Simulation summary

We ran OFR2 on a neutral Sr antisite on the Ca site (site 2 of 3) in SrCa$_5$Ag$_6$ in P2/m (relative to the pure elements, supercell of 24 atoms) (remark: doubtful: it includes the strain energy of another functional's geometry) and found that its formation energy is 0.06 eV.